Within LDA on r2SCAN+rVV10 geometries, an unsupported monoclinic θ-Al2O3(-201) film (C2/m, 6 cation layers) (Miller indices referred to a 11.8 × 2.9 × 5.6 Å cell, 2×1 surface cell, 4 H2O adsorbed per 41 Å² cell on each surface) (remark: not checked against measurements) is found to have a total energy minus the energies of α-phase bulk (corundum, R-3c) and isolated H2O at 0 K of -140.0 meV per cation and a ΔE_bulk of the parent phase relative to α (corundum, R-3c) of 127.8 meV per cation.